DFT results

At the LDA level, CoPd (0001) in No. 166 (8.4 Å thick layer) shows a net magnetic moment of 1.0 μB per atom.

At the r2SCAN+rVV10 level, a neutral fluorine monovacancy (V_F) (site 3 of 3) in SrCuNiF6 in No. 5 (supercell of 27 atoms) shows a theoretical widest gap near the Fermi level of 1.132 eV and a theoretical gap between filled and empty levels of 0.000 eV.

At the v2-sregTM level, CsPO2H2 in No. 62 shows a theoretical band gap of 5.2 eV.

Experimentally, undoped LiZnAs (F-43m) has a band gap of 1.51 eV. According to HSE, a neutral arsenic monovacancy (V_As) in half-Heusler LiZnAs in No. 216 (supercell of 48 atoms) (remark: doubtful) has a theoretical widest gap near the Fermi level of 1.349 eV and a net spin moment of the cell of 0.999 μB.

At the HSE level, a neutral calcium-on-gallium antisite (Ca_Ga) in CaV2Ga4 in No. 139 (supercell of 28 atoms) shows a density of states within about 0.4 eV of the Fermi level of 0.446 states/eV per atom.

At the GGA-PBEsol level, chromium replacing yttrium (Cr_Y) in YB6 in No. 221 (1-in-4 replacement) shows a density of states within about 0.4 eV of the Fermi level of 0.151 states/eV per atom, a spin polarisation near the Fermi level of -1.23 %, a net spin moment of the cell of 2.85 μB and a largest spin moment on one atom of 2.929 μB.

At the HSE level, lead replacing aluminum (Pb_Al) in CuAlTe2 in No. 122 (1-in-8 replacement) (remark: doubtful: it includes the strain energy of another functional's geometry) shows a substitution energy of 1.7 eV.

According to HSE, AgHg2InS4 (010) in No. 8 (10.3 Å thick layer) has an ionization potential of 6.2 eV.